Calculated properties

| crystal | symmetry | functional | energy of mixing from VP and VAs in the P63/mmc structure [meV/atom] |
|---|---|---|---|
| ordered VAs₀.₅P₀.₅ | Amm2, #38 | PET-OMat-S (machine-learned potential) | 6.962 |